At the r2SCAN+rVV10 level, In(101) on AlF3(11−20) (rhombohedral trifluoride structure) shows an interfacial separation of 2.96 Å.
At the r2SCAN+rVV10 level, Os(0001) in contact with baddeleyite-type ZrO2(001) shows an interfacial separation of 1.86 Å.
At the r2SCAN+rVV10 level, Al(111) in contact with PtSi(210) shows an interfacial separation of 1.86 Å.
At the r2SCAN+rVV10 level, Os(0001) in contact with corundum-type Al2O3(0001) shows an interfacial separation of 2.42 Å.